First-principles data

Compound	Symmetry	Case	Method	Remark	Result
c-diindium trioxide	-	selenium replacing oxygen (SeO), 1×10²⁰ cm⁻³ defects in the +4 charge state, Se displaced on relaxation into an interstitial–vacancy-like pair, without phonon–carrier scattering	HSE06 (partly with r²SCAN force constants) + T-matrix and Boltzmann transport	the same calculation in r2SCAN missed its lab check on dopants that give free carriers; the defect's scattering is probably a little low	mean inverse phonon lifetime at 0.5 THz from defect-induced force-constant changes alone 0.65 ns⁻¹; mean inverse phonon lifetime at 1 THz from defect-induced force-constant changes alone 15 ns⁻¹; mean inverse phonon lifetime at 1.5 THz from defect-induced force-constant changes alone 170 ns⁻¹; mean inverse phonon lifetime at 2 THz from defect-induced force-constant changes alone 270 ns⁻¹; mean inverse phonon lifetime at 3 THz from defect-induced force-constant changes alone 210 ns⁻¹; mean inverse phonon lifetime at 4 THz from defect-induced force-constant changes alone 200 ns⁻¹
beta-gallium sesquioxide	C2/m, No. 12	nickel interstitial (Niᵢ), 1 × 10^20 defects per cm^3, each with charge +2 and 2 unpaired electrons, no phonon scattering by free carriers	PBEsol (partly with r²SCAN force constants) + T-matrix and Boltzmann transport	the same calculation in r2SCAN missed its lab check on dopants that give free carriers; the defect's scattering is probably a little low; leaves out scattering by the defect's spin or reorientation	mean inverse phonon lifetime at 1.5 THz from defect-induced force-constant changes alone 5.1 ns⁻¹; mean inverse phonon lifetime at 2 THz from defect-induced force-constant changes alone 26 ns⁻¹; mean inverse phonon lifetime at 3 THz from defect-induced force-constant changes alone 110 ns⁻¹; mean inverse phonon lifetime at 4 THz from defect-induced force-constant changes alone 130 ns⁻¹; mean inverse phonon lifetime at 6 THz from defect-induced force-constant changes alone 170 ns⁻¹